Calculated properties

Task: estimate the PET-OMat-S (machine-learned potential) result for Mg2PbGeN4 (Pmn21).
Answer: lowest optical phonon frequency at Γ (imaginary shown as negative) 75.67 cm^-1

Q: What does MACE-MPA-0 (machine-learned potential) give for Ga5AlP4Sb2 (Pmm2)?
A: The lowest optical phonon frequency at Γ (imaginary shown as negative) is 52.29 cm^-1.

Task: estimate the MACE-MPA-0 (machine-learned potential) result for In6LuScO2 (Fm-3m) (on the lattice of Y6LuScO2).
Answer: lowest optical phonon frequency at Γ (imaginary shown as negative) -94.08 cm^-1

Task: estimate the DFT-PBEsol result for Mg4SeTe3 (I-42m) (-0.8% biaxial strain in the (001) plane).
Answer: lowest optical phonon frequency at Γ (imaginary shown as negative) 53.19 cm^-1, relative permittivity ε$_r$ (electronic contribution, averaged over directions) 5.439, directionally averaged long-wavelength refractive index 2.332 and n$_e$ − n$_o$ 0.009